DFT results

We ran AM05 on TiSiO4 (Cmmm) and found that its calculated band gap is 1.04 eV.

When GaB3N3P (Pmm2) (P = 2 GPa) is calculated with LDA, the calculated band gap is 1.45 eV.

We ran PBE0 on RbIF2 (R-3m) (lattice fixed to that of CsIF2) and found that its calculated band gap is 4.82 eV.

When HfZnO3 (Cm) is calculated with RPBE, the calculated band gap is 2.88 eV.

We ran PBE on GeSi3O8 (C2/m) (+2.25% biaxial strain in the (010) plane) and found that its calculated band gap is 3.40 eV.

We ran HSE06@PBE on TaBiO4 (Cmmm) and found that its calculated band gap is 3.13 eV. Measurements on TaBiO4 (phase not stated) find a band gap of 2.6 eV.

We ran LAK on SnTiCd2O6 (R3) and found that its calculated band gap is 3.01 eV.

We ran rev-vdW-DF2 on Sn3RhLa (I4mm) and found that its calculated band gap is 0.00 eV.